DFT results

Br3CTh2 in C2/m by r2SCAN+rVV10 → hole mass along the b-axis 0.58 m_e
γ-erbium trihydride by r2SCAN → R(450 nm) 28 %, R(550 nm) 26 %, R(633 nm) 25 %, R(650 nm) 24 %
Y2Ge in P-62m by r2SCAN → mean Bader basin volume V_Bader of Y 20.1 Å^3, mean Bader basin volume V_Bader of Ge 37.4 Å^3
intermetallic Y3MgIn2 in Cmmm by r2SCAN (remark: metallic, and in good metals electrons carry most of the heat) → Wiedemann–Franz estimate of κe at T = 300 K 22 W/m-K, K/μ 1.80, longitudinal sound velocity vL 4.30 km s⁻¹, transverse sound velocity 2.43 km s⁻¹, Debye velocity 2.71 km s⁻¹, Debye temperature 270 K, minimal lattice thermal conductivity (k_min) 0.57 W/m-K
intermetallic IrCuIn2 in Amm2 by r2SCAN → average volume per atom 17.3 Å3/atom
PdCu5Au2 in I4/mmm by r2SCAN → principal EFG component Vzz at the Pd site 3.05 ×10²¹ V/m², asymmetry parameter η of the Pd EFG tensor 0.00, abs(CQ) for Pd 48.7 MHz, position of the highest-frequency peak in the palladium NQR spectrum 14.6 MHz
ordered SrTe0.5Se0.5 in R-3m by r2SCAN+rVV10 → average Bader charge of Sr 1.49 e, average Bader charge of Te -1.47 e, average Bader charge of Se -1.52 e
SrZn2Al5 in Immm by r2SCAN → mean imaginary part of the interband dielectric function from 800 to 2500 nm 54
Sr4Mn3Ge3O15 in P63/m by r2SCAN+U → magnetic polarization J 0.38 T, spin polarisation at the Fermi level 100 %
lithium cobalt oxide Li2Co3O6 in Cc by HSE06 → calculated band gap 2.67 eV
intermetallic ScPd2Cu in P4/mmm by r2SCAN → free-carrier plasma frequency 2.75 eV, Fermi-surface rms average of vF 4.14 ×10⁵ m/s, interconnect figure of merit ρλ 37.7 ×10⁻¹⁶ Ω m², plasma frequency along the direction where it is lowest 2.72 eV, Drude plasma energy (maximum over directions) 2.81 eV, resistivity × MFP along the best axis 29.7 ×10⁻¹⁶ Ω m²
barium nickel phosphide BaNi2P2 in Fddd by r2SCAN → unscreened free-carrier plasma energy ħω_p 3.38 eV, lowest unscreened intraband plasma energy over electric-field directions 3.06 eV, position of the lowest plasmon resonance 14.44 eV, plasmonic figure of merit −ε′/ε″ at 633 nm 0.72, solar absorptance αs (opaque) 42 %, luminous transmittance T_lum for a 10 nm thin film 55 %